{"compound": "diamond cubic elemental silicon", "space_group": "Fd-3m, #227", "system": "H_i–Pd_Si pair, charge 0, spin 1/2, about C1 symmetry, nucleus: Si with 3 Si at 2.33 to 2.37 Å, 1 Pd at 2.41 Å and 1 H at 2.57 Å, with the most spin", "method": "DD-PBE0 on HSE06 geometries", "spin density integrated over the atom's Voronoi cell [electrons]": 0.216}
{"compound": "4H-carborundum", "system": "Fe_Si center, 4H polytype, charge 0, spin 2, on the hexagonal site of Si, about Cs symmetry, nucleus: C with 3 Si at 1.86 Å and 1 Fe at 1.98 Å, 1.98 Å from the atom with the most spin", "method": "r²SCAN on HSE06 geometries", "spin density integrated over the atom's Voronoi cell [electrons]": 0.173}